Y2Co15Cu2 (R-3m) was studied in DFT-r2SCAN, where its site moments (Y) equals -0.23 μB and its site moments (Cu) equals 0.04 μB.
Within r2SCAN+rVV10 shifted to the HSE06 gap, C14H18Cl4 (P21/c) is found to have an onset of direct absorption at 1 per μm of 5.45 eV, a computed onset above band gap of 0.09 eV, an onset of direct absorption at 10 per μm of 5.45 eV, a direct absorption at 589 nm of 0.00 per μm and an efficiency of an ideal solar cell 0.5 μm thick by direct absorption of 0.0 %.
Within r2SCAN shifted to the HSE06 gap+SOC, Rb2TlCl3 (Immm) is found to have a refractive index at 589 nm (along a) of 1.76, a refractive index at 589 nm (along b) of 1.80 and a refractive index at 589 nm (along c) of 1.76.
Within DFT-r2SCAN, K2MgHF3 (Immm) is found to have a volume of 14.6 Å³ per atom.